r2SCAN gives tetragonal Mn3CoAs2 (P4/nmm) a ΔH_f of -0.35 eV per atom.
r2SCAN predicts that CsLiMoO4 (F-43m) has a ΔH_f of -2.32 eV per atom.